According to r²SCAN+SOC + Boltzmann transport with a constant mean free path, Y5Ir3 (#193) (r²SCAN geometry) (remark: not checked against measurements; the structure isn't fully relaxed) has a transverse orbital magnetoresistance Δρ/ρ (averaged over three axes, with field times mean free path at 100 T nm) of 2.7 %, a transverse orbital magnetoresistance Δρ/ρ (averaged over three axes, with field times mean free path at 1000 T nm) of 75 %, a longitudinal orbital magnetoresistance Δρ/ρ (averaged over three axes, with field times mean free path at 100 T nm) of 1.0 % and a longitudinal orbital magnetoresistance Δρ/ρ (averaged over three axes, with field times mean free path at 1000 T nm) of 19 %.
At the r²SCAN + Boltzmann transport with a constant mean free path level, ε-HfH2 (r²SCAN geometry) (remark: not checked against measurements) shows a transverse orbital magnetoresistance Δρ/ρ (averaged over three axes, with field times mean free path at 100 T nm) of 1.5 %, a transverse orbital magnetoresistance Δρ/ρ (averaged over three axes, with field times mean free path at 1000 T nm) of 70 %, a longitudinal orbital magnetoresistance Δρ/ρ (averaged over three axes, with field times mean free path at 100 T nm) of 0.80 % and a longitudinal orbital magnetoresistance Δρ/ρ (averaged over three axes, with field times mean free path at 1000 T nm) of 23 %.
At the r²SCAN + Boltzmann transport with a constant mean free path level, Sr2Cu2O5 (#55) (r2SCAN-optimized geometry with lattice parameters c < a < b) (remark: not checked against measurements; it has a gap, or nearly one, in some functional, so may be no metal) shows a transverse orbital magnetoresistance Δρ/ρ (averaged over three axes, with field times mean free path at 100 T nm) of 1.2 %, a transverse orbital magnetoresistance Δρ/ρ (averaged over three axes, with field times mean free path at 1000 T nm) of 50 %, a longitudinal orbital magnetoresistance Δρ/ρ (averaged over three axes, with field times mean free path at 100 T nm) of 0.38 % and a longitudinal orbital magnetoresistance Δρ/ρ (averaged over three axes, with field times mean free path at 1000 T nm) of 8.8 %.
At the HSE06 + Boltzmann transport with a constant mean free path level, LaPt2B (#180) (r²SCAN geometry) (remark: not checked against measurements) shows a transverse orbital magnetoresistance Δρ/ρ (averaged over three axes, with field times mean free path at 100 T nm) of 1.5 %, a transverse orbital magnetoresistance Δρ/ρ (averaged over three axes, with field times mean free path at 1000 T nm) of 50 %, a longitudinal orbital magnetoresistance Δρ/ρ (averaged over three axes, with field times mean free path at 100 T nm) of 0.40 % and a longitudinal orbital magnetoresistance Δρ/ρ (averaged over three axes, with field times mean free path at 1000 T nm) of 8.9 %.
At the PBEsol + Boltzmann transport with a constant mean free path level, RbIn4 (#139) (r²SCAN geometry) (remark: not checked against measurements) shows a transverse orbital magnetoresistance Δρ/ρ (averaged over three axes, with field times mean free path at 100 T nm) of 4.0 %, a transverse orbital magnetoresistance Δρ/ρ (averaged over three axes, with field times mean free path at 1000 T nm) of 90 %, a longitudinal orbital magnetoresistance Δρ/ρ (averaged over three axes, with field times mean free path at 100 T nm) of 1.4 % and a longitudinal orbital magnetoresistance Δρ/ρ (averaged over three axes, with field times mean free path at 1000 T nm) of 20 %.
At the r²SCAN+SOC + Boltzmann transport with a constant mean free path level, TiCuGe (#62) (r2SCAN-relaxed structure, b < a < c) (remark: not checked against measurements) shows a transverse orbital magnetoresistance Δρ/ρ (averaged over three axes, with field times mean free path at 100 T nm) of 2.4 %, a transverse orbital magnetoresistance Δρ/ρ (averaged over three axes, with field times mean free path at 1000 T nm) of 57 %, a longitudinal orbital magnetoresistance Δρ/ρ (averaged over three axes, with field times mean free path at 100 T nm) of 1.1 % and a longitudinal orbital magnetoresistance Δρ/ρ (averaged over three axes, with field times mean free path at 1000 T nm) of 23 %.
At the LAK + Boltzmann transport with a constant mean free path level, YRuSi (Pnma) (r2SCAN structure, axes b < a < c) (remark: not checked against measurements) shows a transverse orbital magnetoresistance Δρ/ρ (averaged over three axes, with field times mean free path at 100 T nm) of 1.3 %, a transverse orbital magnetoresistance Δρ/ρ (averaged over three axes, with field times mean free path at 1000 T nm) of 41 %, a longitudinal orbital magnetoresistance Δρ/ρ (averaged over three axes, with field times mean free path at 100 T nm) of 0.60 % and a longitudinal orbital magnetoresistance Δρ/ρ (averaged over three axes, with field times mean free path at 1000 T nm) of 15 %.
According to PBEsol + Boltzmann transport with a constant mean free path, Li3Al2 (R-3m) (r2SCAN structure) (remark: not checked against measurements) has a transverse orbital magnetoresistance Δρ/ρ (averaged over three axes, with field times mean free path at 100 T nm) of 0.93 %, a transverse orbital magnetoresistance Δρ/ρ (averaged over three axes, with field times mean free path at 1000 T nm) of 19 %, a longitudinal orbital magnetoresistance Δρ/ρ (averaged over three axes, with field times mean free path at 100 T nm) of 0.38 % and a longitudinal orbital magnetoresistance Δρ/ρ (averaged over three axes, with field times mean free path at 1000 T nm) of 13 %.
At the LAK + Boltzmann transport with a constant mean free path level, NbIrSi (#62) (r2SCAN-relaxed structure, b < a < c) (remark: not checked against measurements) shows a transverse orbital magnetoresistance Δρ/ρ (averaged over three axes, with field times mean free path at 100 T nm) of 2.0 %, a transverse orbital magnetoresistance Δρ/ρ (averaged over three axes, with field times mean free path at 1000 T nm) of 76 %, a longitudinal orbital magnetoresistance Δρ/ρ (averaged over three axes, with field times mean free path at 100 T nm) of 0.90 % and a longitudinal orbital magnetoresistance Δρ/ρ (averaged over three axes, with field times mean free path at 1000 T nm) of 21 %.
According to r²SCAN+SOC + Boltzmann transport with a constant mean free path, ScSn2 (#141) (r²SCAN geometry) (remark: not checked against measurements) has a transverse orbital magnetoresistance Δρ/ρ (averaged over three axes, with field times mean free path at 100 T nm) of 3.7 %, a transverse orbital magnetoresistance Δρ/ρ (averaged over three axes, with field times mean free path at 1000 T nm) of 86 %, a longitudinal orbital magnetoresistance Δρ/ρ (averaged over three axes, with field times mean free path at 100 T nm) of 1.5 % and a longitudinal orbital magnetoresistance Δρ/ρ (averaged over three axes, with field times mean free path at 1000 T nm) of 23 %.
According to HSE06 + Boltzmann transport with a constant mean free path, NbAu2 (#191) (r²SCAN geometry) (remark: not checked against measurements; the lattice has imaginary phonons at 295 K in one or more functionals) has a transverse orbital magnetoresistance Δρ/ρ (averaged over three axes, with field times mean free path at 100 T nm) of 0.85 %, a transverse orbital magnetoresistance Δρ/ρ (averaged over three axes, with field times mean free path at 1000 T nm) of 39 %, a longitudinal orbital magnetoresistance Δρ/ρ (averaged over three axes, with field times mean free path at 100 T nm) of 0.13 % and a longitudinal orbital magnetoresistance Δρ/ρ (averaged over three axes, with field times mean free path at 1000 T nm) of 2.3 %.
At the r²SCAN+SOC + Boltzmann transport with a constant mean free path level, La3Pd4Si4 (#71) (r2SCAN-relaxed structure, a < b < c) (remark: not checked against measurements) shows a transverse orbital magnetoresistance Δρ/ρ (averaged over three axes, with field times mean free path at 100 T nm) of 2.4 %, a transverse orbital magnetoresistance Δρ/ρ (averaged over three axes, with field times mean free path at 1000 T nm) of 65 %, a longitudinal orbital magnetoresistance Δρ/ρ (averaged over three axes, with field times mean free path at 100 T nm) of 0.81 % and a longitudinal orbital magnetoresistance Δρ/ρ (averaged over three axes, with field times mean free path at 1000 T nm) of 16 %.